DFT results

Task: estimate the r²SCAN result for a Ga atom (bonded to 5 O; 2.63 Å from the defect) at interstitial H (charge -1; as a hydroxyl; nearest metals Ga at 2.4 Å, Ga at 2.5 Å, Zn at 2.5 Å, Ga at 2.6 Å and In at 2.7 Å) in a-InGaZnO₄ cooled at a rate of 3 × 10¹² K/s (remark: not checked against measurements; a learned potential made the glass; metals trap two of the electrons, and in HSE06 such forms are almost never as stable as charge +1; includes a lasting rearrangement of the glass; without the cell's charged background, about 0.2 eV higher per unit of positive charge; with the core hole its sign may differ).
Answer: initial-state Ga 1s core-level binding energy shift relative to the Ga average in the defect-free film 0.04 eV and initial-state gallium 1s core-electron binding energy minus that of the same atom without the defect -0.19 eV